{"compound": "ZrP2O6F2", "system": "neutral vacant P site in a sheet, 33-atom cell", "method": "DFT (PBEsol)", "net spin magnetic moment per cell [Bohr magnetons]": 1, "largest local magnetic moment (spin contribution) [Bohr magnetons]": 0.361}
{"compound": "Sr2ZnPAs", "space_group": "P21/m", "system": "(100) surface, 21.1 Å film", "method": "r2SCAN+rVV10", "E_vac − E_VBM [eV]": 3.17}
{"compound": "MgHgZnTe3", "space_group": "Cm", "system": "(010) facet, 6.7 Å film", "method": "r2SCAN+D4", "specific surface energy [J m⁻²]": 0.37}
{"compound": "Sc2HfIn3", "space_group": "P4/mmm", "system": "(110) facet, 8.9 Å film", "method": "DFT (PBEsol)", "electron work function [eV]": 3.81}
{"compound": "Zr6CuTe2", "space_group": "P-62m", "system": "(10-10) facet, 19.7 Å film", "method": "optB88-vdW", "remark": "doubtful: it includes the strain energy of another functional's geometry", "specific surface energy [J m⁻²]": 1.33}
{"compound": "Ga4As3Sb", "space_group": "Cm", "system": "Se-for-Sb substitution (site 2 of 2), 1 in 6", "method": "MS-PBEl", "remark": "doubtful: it includes the strain energy of another functional's geometry", "substitution energy [eV]": -0.21}
{"compound": "GaAl4N2P3", "space_group": "I-4m2", "system": "(100) facet, 5.4 Å film", "method": "hybrid DFT (HSE06)", "remark": "doubtful: so small a gap may close between the k-points", "computed band gap [eV]": 0.04}
{"compound": "Mg2Hg3Zn2Te7", "space_group": "P1", "system": "In-for-Zn substitution (site 1 of 2), 1 in 4", "method": "SevenNet-l3i5 (machine-learned potential)", "substitution energy [eV]": 0.31}
{"compound": "BiSbSeTe2", "space_group": "R-3m", "system": "two-dimensional crystal, 1 layer", "method": "rev-vdW-DF2", "conduction-band effective mass [m0]": 0.09}
{"compound": "Sc5MnCu4", "space_group": "P4/mmm", "system": "(101) facet, 12.5 Å film", "method": "MACE-MPA-0 (machine-learned potential)", "specific surface energy [J m⁻²]": 1.45}
{"compound": "KNa2P", "space_group": "Fm-3m", "system": "(110) facet, 10.1 Å film", "method": "DFT (PBEsol)", "specific surface energy [J m⁻²]": 0.38}
{"compound": "Hf2Mo4CN5", "space_group": "C2", "system": "neutral Mo vacancy (site 2 of 2), 36-atom cell", "method": "hybrid DFT (HSE06)", "near-Fermi-level density of states (DOS, window half-width ≈ 0.4 eV) [states/eV per atom]": 0.251}